DFT results

Calculations on Y in place of Hf at the 180° domain wall on (010) in polar orthorhombic (Pca21) Hf0.5Zr0.5O2 (with the tetragonal pattern kept and the polar layers in register, cations ordered in planes that alternate along c, at -1% biaxial strain across the polar axis, charge -1, defect at (0, 0, 0) of the non-polar parent's cell, one defect per 53 Å² of wall) with r2SCAN+rVV10 yield a shortest bond of Y (at its best place at the wall) of 2.19 Å, a Bader charge of Y (at its best place at the wall) of 2.25 e, a shortest bond of Y (in its preferred domain) of 2.15 Å and a Bader charge of Y (in its preferred domain) of 2.24 e.